Calculated properties

Pd3Ti3Ge2Si, (10-10) film, about 11 Å thick (on the ordered crystal's own axes), with Ta for the outermost Ge
functional: r²SCAN
work function φ: 4.0 eV

SrBaF2 (11-20) in R-3m, #166, 11.0 Å film
functional: PBEsol
work function φ: 2.2 eV

WSnS4 in C2/m, sheet, 4 layers
functional: r2SCAN+rVV10
work function φ: 6.1 eV

Ir3Ni in I4/mmm, (100) surface, 9.4 Å film
functional: optPBE-vdW
work function φ: 5.6 eV

CaPtAl, (100) film, about 7 Å thick, with Ga for the outermost Al
functional: HISS+SOC
remark: doubtful
work function φ: 4.1 eV

In5Rh2 (100) in C2/m, #12, 13.2 Å film
functional: LDA
work function φ: 4.4 eV

NbAs2 (110) in C2/m, #12, 9.3 Å film
functional: r²SCAN
work function φ: 5.1 eV

Hf2Se3 in P21/m, (010) surface, 11.0 Å film
functional: PBEsol
work function φ: 4.5 eV

NbW2TiO8 (010) in Cmmm, #65, 10.3 Å film
functional: HSE06
work function φ: 4.9 eV

ScS (10-10) in P6_3/mmc, #194, 6.1 Å film
functional: HSE06
work function φ: 3.5 eV

Sn2GaLa6, (10-10) film, about 7 Å thick (on the ordered crystal's own axes), with Ce for the outermost La
functional: r²SCAN
remark: doubtful
work function φ: 2.7 eV

CoSrGe2 (11-20) in R-3m, #166, 4.0 Å film
functional: vdW-DF-cx
work function φ: 3.2 eV

Ti2GeSi3 (110) in Pmm2, #25, 6.7 Å film
functional: r²SCAN
work function φ: 3.9 eV

Pd3V (0001) in P6_3/mmc, #194, 6.6 Å film
functional: MVS
work function φ: 4.7 eV

YRhAu2 in I-4m2, (100) surface, 6.2 Å film
functional: r²SCAN
work function φ: 3.8 eV

Bi2SnZr6 (10-10) in P-62m, #189, 6.7 Å film
functional: SOGGA
work function φ: 3.7 eV